Computed values

Task: estimate the r2SCAN+U result for O₆P₂V (space group #15).
Answer: density 3.30 g/cm³